bare (100) face of TiC, HfCl4 adsorbed on a full inhibitor layer of butanethiol (bound by BuSH → C4H9S* + H*; 2.5 per nm²), less one molecule per cell,, supercell area of 1.21 nm²
functional: r2SCAN+rVV10
shortest distance from the molecule's Cl to the surface's Ti: 2.72 Å
shortest distance from the molecule's Hf to the surface's C: 2.08 Å
height of the precursor Hf atom above the topmost heavy atom of the undisturbed layer: -1.9 Å
net charge of the adsorbed molecule by Bader charge analysis: -0.54 e

amorphous TiO2 surface with an OH density of 4.1 nm⁻², TiCl4 adsorbed on a full inhibitor layer of bis(dimethylamino)dimethylsilane (bound by SiMe2(NMe2)2 + H* → SiC4H12N* + C2H7N; 2.0 per nm²), supercell area of 1.46 nm²
functional: r2SCAN+rVV10
remark: one patch of a glass that a learned potential made
shortest distance from the molecule's Cl to the surface's Ti: 3.61 Å
height of the precursor Ti atom above the topmost heavy atom of the undisturbed layer: -0.3 Å
net charge of the adsorbed molecule by Bader charge analysis: 0.00 e

bare TiN(100), TiCl4 adsorbed on a full inhibitor layer of aniline (bound by aniline → C6H6N* + ½ H2; 4.5 per nm²), less one molecule per cell,, 1.78 nm² cell
functional: r2SCAN+rVV10
shortest distance from the molecule's Cl to the surface's Ti: 2.39 Å
shortest distance from the molecule's Ti to the surface's N: 2.11 Å
height of the precursor Ti atom above the topmost heavy atom of the undisturbed layer: -3.4 Å
net charge of the adsorbed molecule by Bader charge analysis: -0.61 e